{"formula": "LaScZrIr2", "sg": "I-4m2", "xc": "r²SCAN", "La 5d orbital occupancy per atom": 2.1, "occupied La 5d band center relative to the Fermi level [eV]": -2.45, "La 4f orbital occupancy per atom": 0.2, "occupied La 4f band center relative to the Fermi level [eV]": -2.11, "Sc 3d orbital occupancy per atom": 1.8, "occupied Sc 3d band center relative to the Fermi level [eV]": -2.21}
{"formula": "rhombohedral Ca2Rh3Bi", "sg": "R-3m", "xc": "r²SCAN", "Rh 4d orbital occupancy per atom": 8.6, "occupied Rh 4d band center relative to the Fermi level [eV]": -1.98, "Bi 6s orbital occupancy per atom": 1.6, "occupied Bi 6s band center relative to the Fermi level [eV]": -12.03, "Bi 6p orbital occupancy per atom": 3.6, "occupied Bi 6p band center relative to the Fermi level [eV]": -3.96}
{"formula": "orthorhombic SrPdGa4", "sg": "Pmma", "xc": "r²SCAN", "Pd 4d orbital occupancy per atom": 9.2, "occupied Pd 4d band center relative to the Fermi level [eV]": -4.31, "Ga 4s orbital occupancy per atom": 1.2, "occupied Ga 4s band center relative to the Fermi level [eV]": -6.19, "Ga 4p orbital occupancy per atom": 2.1, "occupied Ga 4p band center relative to the Fermi level [eV]": -3.41}
{"formula": "tetragonal Sr2La4As3O2", "sg": "I4/mmm", "xc": "r2SCAN+rVV10", "La 5d orbital occupancy per atom": 1.9, "occupied La 5d band center relative to the Fermi level [eV]": -2.90, "La 4f orbital occupancy per atom": 0.2, "occupied La 4f band center relative to the Fermi level [eV]": -2.94, "As 4s orbital occupancy per atom": 1.6, "occupied As 4s band center relative to the Fermi level [eV]": -10.65}
{"formula": "CsPr(SeO4)2", "sg": "P-3", "xc": "r²SCAN", "O 2p orbital occupancy per atom": 4.9, "band center ε_2p − E_VBM of occupied O states [eV]": -1.79}
{"formula": "tetragonal La2Pd4ZnGa3", "sg": "P-4m2", "xc": "r²SCAN", "Zn 3d orbital occupancy per atom": 10, "occupied Zn 3d band center relative to the Fermi level [eV]": -7.41, "Ga 4s orbital occupancy per atom": 1.2, "occupied Ga 4s band center relative to the Fermi level [eV]": -6.62, "Ga 4p orbital occupancy per atom": 2.2, "occupied Ga 4p band center relative to the Fermi level [eV]": -2.61}
{"formula": "orthorhombic Sr2CuGe2Si", "sg": "Fmmm", "xc": "r²SCAN", "Cu 3d orbital occupancy per atom": 9.8, "occupied Cu 3d band center relative to the Fermi level [eV]": -3.29, "Ge 4s orbital occupancy per atom": 1.5, "occupied Ge 4s band center relative to the Fermi level [eV]": -8.78, "Ge 4p orbital occupancy per atom": 3.5, "occupied Ge 4p band center relative to the Fermi level [eV]": -2.66}
{"formula": "orthorhombic CaNiSi2", "sg": "Cmcm", "xc": "r²SCAN", "Ni 3d orbital occupancy per atom": 8.9, "occupied Ni 3d band center relative to the Fermi level [eV]": -2.42, "Si 3p orbital occupancy per atom": 3.2, "occupied Si 3p band center relative to the Fermi level [eV]": -3.33}
{"formula": "orthorhombic V6Cr5Fe", "sg": "Immm", "xc": "r²SCAN", "V 3d orbital occupancy per atom": 3.9, "occupied V 3d band center relative to the Fermi level [eV]": -1.66, "Cr 3d orbital occupancy per atom": 5.2, "occupied Cr 3d band center relative to the Fermi level [eV]": -1.63, "Fe 3d orbital occupancy per atom": 6.8, "occupied Fe 3d band center relative to the Fermi level [eV]": -2.45}
{"formula": "orthorhombic Hg2Zn2O2(SO4)2·H2O", "sg": "Pbcm", "xc": "r²SCAN", "S 3p orbital occupancy per atom": 1.2, "band center ε_3p − E_VBM of occupied S states [eV]": -6.18, "O 2p orbital occupancy per atom": 5.0, "band center ε_2p − E_VBM of occupied O states [eV]": -3.10}
{"formula": "orthorhombic BaCaCuGe3", "sg": "Fmmm", "xc": "r²SCAN", "Ba 5p orbital occupancy per atom": 6.0, "occupied Ba 5p band center relative to the Fermi level [eV]": -13.58, "Cu 3d orbital occupancy per atom": 9.8, "occupied Cu 3d band center relative to the Fermi level [eV]": -3.26, "Ge 4s orbital occupancy per atom": 1.5, "occupied Ge 4s band center relative to the Fermi level [eV]": -8.77}
{"formula": "triclinic CsB9H14", "sg": "P-1", "xc": "r²SCAN", "Cs 5p orbital occupancy per atom": 6.0, "band center ε_5p − E_VBM of occupied Cs states [eV]": -7.37, "B 2p orbital occupancy per atom": 2.5, "band center ε_2p − E_VBM of occupied B states [eV]": -3.70, "H 1s orbital occupancy per atom": 0.9, "band center ε_1s − E_VBM of occupied H states [eV]": -3.91}
{"formula": "C10H9N3O4", "sg": "P-1", "xc": "r2SCAN+rVV10", "N 2p orbital occupancy per atom": 3.0, "band center ε_2p − E_VBM of occupied N states [eV]": -6.33}
{"formula": "monoclinic C10H7BrN2", "sg": "P21/c", "xc": "r2SCAN+rVV10", "C 2p orbital occupancy per atom": 2.7, "band center ε_2p − E_VBM of occupied C states [eV]": -5.25, "H 1s orbital occupancy per atom": 0.6, "band center ε_1s − E_VBM of occupied H states [eV]": -6.47, "N 2p orbital occupancy per atom": 3.5, "band center ε_2p − E_VBM of occupied N states [eV]": -4.95}
{"formula": "monoclinic Ba3FeSb2O9", "sg": "C2/m", "xc": "r2SCAN+U", "Sb 5p orbital occupancy per atom": 1.1, "occupied Sb 5p band center relative to the Fermi level [eV]": -6.21, "O 2p orbital occupancy per atom": 5.2, "occupied O 2p band center relative to the Fermi level [eV]": -3.60}
{"formula": "C10H10Cl2N6O", "sg": "P-1", "xc": "r2SCAN+rVV10", "N 2p orbital occupancy per atom": 3.4, "band center ε_2p − E_VBM of occupied N states [eV]": -5.24, "Cl 3p orbital occupancy per atom": 5.1, "band center ε_3p − E_VBM of occupied Cl states [eV]": -3.34}